crystal; system; method; remark; mean F-La ICOHP (added F bonded to 3 La, with at least one of those over 0.6 Å above it) [eV]; mean F-La bond order ICOBI (added F bonded to 3 La, with at least one of those over 0.6 Å above it)
rearranged fluorinated h-La₂O₃(0001) (with F) with 5.0 nm⁻² of O each swapped for 2 F; in-plane supercell area: 1.20 nm2; r²SCAN+rVV10; from a provisional projection; -2.76; 0.30